PbSnS2 in Cm by rev-vdW-DF2 → relative energy E$_{rel}$ (reference: C2/m structure) -0.09 meV/atom
2H-silicon carbide, input structure: wurtzite (B4) by GFN1-xTB (tight binding) → relative energy E$_{rel}$ (reference: C2/m structure) -441.8 meV/atom